{"compound": "orthorhombic BiLu2O2", "space_group": "Amm2", "system": "(102) face", "method": "r2SCAN", "remark": "on the O side of (102), next to Lu and O", "r2SCAN H2* dissociation barrier [eV]": 0.76, "dissociative adsorption barrier of gas-phase H2 (r2SCAN) [eV]": 0.63, "EFS(H2 dissociation, adjacent fragments, r²SCAN) [eV]": 0.62, "transition-state (TS) energy for H2 splitting at the r2SCAN level [eV]": 0.63}
{"compound": "cubic ZnNiAs", "space_group": "F-43m", "system": "(210) face", "method": "r2SCAN", "remark": "on (210), next to Ni", "r2SCAN H2* dissociation barrier [eV]": 0.12, "transition-state (TS) energy for H2 splitting at the r2SCAN level [eV]": -0.17}
{"compound": "trigonal Ga38As33", "space_group": "P31m", "system": "(10-10) face", "method": "r2SCAN", "remark": "on the Ga side of (10−10), next to As and Ga", "r2SCAN H2* dissociation barrier [eV]": 0.58, "dissociative adsorption barrier of gas-phase H2 (r2SCAN) [eV]": 0.5, "EFS(H2 dissociation, adjacent fragments, r²SCAN) [eV]": 0.03, "transition-state (TS) energy for H2 splitting at the r2SCAN level [eV]": 0.50}
{"compound": "orthorhombic CoThGe2", "space_group": "Cmcm", "system": "(131) face", "method": "r2SCAN", "remark": "on (131), next to Co", "r2SCAN H2* dissociation barrier [eV]": 0.07}
{"compound": "orthorhombic PdPbO2", "space_group": "Imma", "system": "(011) face", "method": "r2SCAN", "remark": "on the PdO side of (011), next to O and Pd", "r2SCAN H2* dissociation barrier [eV]": 0.38, "EFS(H2 dissociation, adjacent fragments, r²SCAN) [eV]": -1.54}
{"compound": "monoclinic Cu11NiGe4", "space_group": "P2_1/m", "system": "(001) face", "method": "r2SCAN", "remark": "on the NiCuGe2 side of (001), next to Ni", "r2SCAN H2* dissociation barrier [eV]": 0.29, "transition-state (TS) energy for H2 splitting at the r2SCAN level [eV]": -0.07}
{"compound": "tetragonal Hg7TiMg8", "space_group": "P4mm", "system": "(108) face", "method": "r2SCAN", "remark": "on the second side of (108), next to Ti", "r2SCAN H2* dissociation barrier [eV]": 0.28, "EFS(H2 dissociation, adjacent fragments, r²SCAN) [eV]": -1.00, "transition-state (TS) energy for H2 splitting at the r2SCAN level [eV]": -0.05}
{"compound": "orthorhombic AlGaMo", "space_group": "Cmcm", "system": "(010) face", "method": "r2SCAN", "remark": "on (010), next to Mo", "r2SCAN H2* dissociation barrier [eV]": 0.08, "transition-state (TS) energy for H2 splitting at the r2SCAN level [eV]": -0.58, "EFS(H2 dissociation, adjacent fragments, r²SCAN) [eV]": -0.63}
{"compound": "monoclinic SnRh2As", "space_group": "P2_1/m", "system": "(011) face", "method": "r2SCAN", "remark": "on (011), next to Rh", "r2SCAN H2* dissociation barrier [eV]": 0.04, "EFS(H2 dissociation, adjacent fragments, r²SCAN) [eV]": -0.15, "transition-state (TS) energy for H2 splitting at the r2SCAN level [eV]": -0.09}
{"compound": "rhombohedral Zr5C4", "space_group": "R-3m", "system": "(0001) face", "method": "r2SCAN", "remark": "on (0001), next to Zr", "r2SCAN H2* dissociation barrier [eV]": 0.08, "EFS(H2 dissociation, adjacent fragments, r²SCAN) [eV]": -2.56, "transition-state (TS) energy for H2 splitting at the r2SCAN level [eV]": -0.09}
{"compound": "triclinic ordered Hf0.5Ti0.5O2", "space_group": "P-1", "system": "(001) face", "method": "r2SCAN", "remark": "on (001), nearest to Hf and O", "r2SCAN H2* dissociation barrier [eV]": 0.99, "dissociative adsorption barrier of gas-phase H2 (r2SCAN) [eV]": 0.92, "EFS(H2 dissociation, adjacent fragments, r²SCAN) [eV]": 0.76, "transition-state (TS) energy for H2 splitting at the r2SCAN level [eV]": 0.92}
{"compound": "rhombohedral AlGa3Ni3", "space_group": "R3m", "system": "(01-15) face", "method": "r2SCAN", "remark": "on the first side of (01−15), next to Ni", "r2SCAN H2* dissociation barrier [eV]": 0.22, "EFS(H2 dissociation, adjacent fragments, r²SCAN) [eV]": -0.52, "transition-state (TS) energy for H2 splitting at the r2SCAN level [eV]": -0.03}
{"compound": "Pd2PtAs", "space_group": "I-4", "system": "(110) surface", "method": "r2SCAN", "remark": "on (110), next to Pd and Pt", "r2SCAN H2* dissociation barrier [eV]": 0.06, "transition-state (TS) energy for H2 splitting at the r2SCAN level [eV]": -0.11, "EFS(H2 dissociation, adjacent fragments, r²SCAN) [eV]": -0.29}
{"compound": "post-perovskite IrCaO3", "system": "(130) face", "method": "r2SCAN", "remark": "on (130), next to Ir and O", "r2SCAN H2* dissociation barrier [eV]": 0.26, "EFS(H2 dissociation, adjacent fragments, r²SCAN) [eV]": -1.93, "transition-state (TS) energy for H2 splitting at the r2SCAN level [eV]": -0.40}
{"compound": "orthorhombic Zn2MgS3", "space_group": "Cmc2_1", "system": "(100) face", "method": "r2SCAN", "remark": "on (100), next to S and Zn", "r2SCAN H2* dissociation barrier [eV]": 1.20, "dissociative adsorption barrier of gas-phase H2 (r2SCAN) [eV]": 1.13, "EFS(H2 dissociation, adjacent fragments, r²SCAN) [eV]": 0.89, "transition-state (TS) energy for H2 splitting at the r2SCAN level [eV]": 1.13}
{"compound": "monoclinic Pd24Cu7TlS14", "space_group": "Cm", "system": "(001) face", "method": "r2SCAN", "remark": "on the TlPd2 side of (001), next to Pd", "r2SCAN H2* dissociation barrier [eV]": 0.34, "transition-state (TS) energy for H2 splitting at the r2SCAN level [eV]": -0.16, "EFS(H2 dissociation, adjacent fragments, r²SCAN) [eV]": -0.32}
{"compound": "NiCuZn2", "space_group": "P4/mmm", "system": "(111) surface", "method": "r2SCAN", "remark": "on (111), next to Ni", "r2SCAN H2* dissociation barrier [eV]": 0.03}
{"compound": "monoclinic BiRh2Sb", "space_group": "P2_1/m", "system": "(001) face", "method": "r2SCAN", "remark": "on (001), next to Rh", "r2SCAN H2* dissociation barrier [eV]": 0.20, "transition-state (TS) energy for H2 splitting at the r2SCAN level [eV]": -0.04, "EFS(H2 dissociation, adjacent fragments, r²SCAN) [eV]": -0.10}
{"compound": "TiCuAuIn", "space_group": "I-4m2", "system": "(112) surface", "method": "r2SCAN", "remark": "on (112), nearest to Ti", "r2SCAN H2* dissociation barrier [eV]": 0.34, "transition-state (TS) energy for H2 splitting at the r2SCAN level [eV]": -0.08}
{"compound": "tetragonal TiSi2", "space_group": "I4/mmm", "system": "(110) face", "method": "r2SCAN", "remark": "on (110), next to Ti", "r2SCAN H2* dissociation barrier [eV]": 0.42, "dissociative adsorption barrier of gas-phase H2 (r2SCAN) [eV]": 0.02, "transition-state (TS) energy for H2 splitting at the r2SCAN level [eV]": 0.02}
{"compound": "tetragonal Pd8AsS", "space_group": "P-4", "system": "(100) face", "method": "r2SCAN", "remark": "on (100), next to Pd", "r2SCAN H2* dissociation barrier [eV]": 0.18, "transition-state (TS) energy for H2 splitting at the r2SCAN level [eV]": -0.25, "EFS(H2 dissociation, adjacent fragments, r²SCAN) [eV]": -0.98}
{"compound": "rhombohedral Al3GaRh2Mn", "space_group": "R3m", "system": "(01-15) face", "method": "r2SCAN", "remark": "on the second side of (01−15), next to Rh", "r2SCAN H2* dissociation barrier [eV]": 0.07, "transition-state (TS) energy for H2 splitting at the r2SCAN level [eV]": -0.38}